Q: What does r²SCAN+rVV10 give for Ag₂CdSnS₄ (Pm, #6)?
A: The lightness (L*) is 54, the colour parameter a* is 2, the b* value is -2 and the CIELAB chroma C* is 3.

Q: What does r²SCAN give for Nb₉Mn₂Ge₈ (Pnma, #62)?
A: The mean atoms-in-molecules (AIM) basin volume for Nb is 15.2 Å³, the mean atoms-in-molecules (AIM) basin volume for Mn is 12.6 Å³ and the mean atoms-in-molecules (AIM) basin volume for Ge is 18.7 Å³.

Q: What does r²SCAN+rVV10 give for In2SnTe4 (I-4)?
A: The formation energy is -0.29 eV/atom.

Task: estimate the r²SCAN result for La₂MgAu₄Ge₃ (P-4m2, #115).
Answer: La 5d partial density of states at the Fermi level per eV per La atom 0.62, La 4f partial density of states at the Fermi level per eV per La atom 0.089, Au 5d partial density of states at the Fermi level per eV per Au atom 0.079, Ge 4s partial density of states at the Fermi level per eV per Ge atom 0.024 and Ge 4p partial density of states at the Fermi level per eV per Ge atom 0.28